P substituting for Ru at the Σ3 (111)[1-10] symmetric tilt grain boundary in CsCl-type RuAl, 6.49 solute atoms per nm² / r2SCAN / shortest P-Ru distance 2.24 Å / shortest P-Al distance 2.58 Å / Bader charge of the P solute -1.29 e / expansion normal to the boundary, relative to the clean one 0.06 Å